Calculated properties

| Formula | Symmetry | System | Functional | Remark | Result |
|---|---|---|---|---|---|
| tetragonal CaSrTe4(100) slab | P4/nbm | 3.4-Å-thick slab | HSE | - | electron affinity 3.56 eV |
| orthorhombic Fe2Mn5Ni3(110) slab | Cmmm | 4.6-Å-thick slab | r²SCAN | doubtful: this method may have relaxed the cell to another structure than the given one | surface energy 2.25 J/m2 |